DFT results

r2SCAN+U, with Eu³⁺ and U = 5 eV gives Eu2O11Te4 (C2/c) (U: 5, valence: 3) a r2SCAN+U bandgap with 4f electrons treated as valence of 1.65 eV. DFT (r2SCAN) gives Ba5Nb3O17Rb3Ti (P1) a ρ of 4.84 g/cm3, an E_compound − E_competing phases of 27 meV atom⁻¹ and a cohesive energy Ec of 5.78 eV/atom. r2SCAN+rVV10 gives AlO3Sc perovskite (Pnma) a shear modulus of 134 GPa and a Young's modulus (Y) of 338 GPa. Measurements on AlO3Sc (Pnma) find a shear modulus of 140 GPa (perovskite, isotropic aggregate). hybrid DFT (HSE06) predicts that NaZn2AlO4 (Pmn21) has a calculated direct gap Eg^dir of 4.23 eV, a ρ of 4.23 g/cm3 and an E_compound − E_competing phases of 17 meV atom⁻¹. DFT (r2SCAN) gives tantalum niobium cobalt silicide (Ta2NbCo3Si3) (Pnma) a shear modulus of 147 GPa and a Young's modulus (Y) of 369 GPa. r2SCAN+U predicts that barium cadmium chromium oxide (Ba2CdCrO6) (Fm-3m) has a heat of formation of -2.21 eV/atom. hybrid DFT (HSE06) gives AlCaHfLaO6 (Pc) a calculated VBM–CBM gap of 6.44 eV. DFT (r2SCAN) predicts that AlCuFO4P (P-1) has a net spin moment of 0.00 Bohr magnetons per atom. rev-vdW-DF2 predicts that Cs3Li2MgPSSe (P4/nmm) has a ρ of 3.90 g/cm3 and an E_compound − E_competing phases of 6 meV atom⁻¹. DFT (r2SCAN) gives the Mo-Pt compound MoPt3 (C2/m) a heat of formation of -0.32 eV/atom. DFT (r2SCAN) predicts that CaMgHf2N4 (R-3m) has a compression modulus of 188 GPa. DFT (r2SCAN) predicts that CrRuRh2InAs12 (P-1) has a maximum local magnetic moment of 2.72 μB, a magnetization of 0.11 T, a modulus of the electron spin polarization P(EF) of 68 % and an E(lowest non-FM order) − E(FM) of 7 meV per magnetic atom.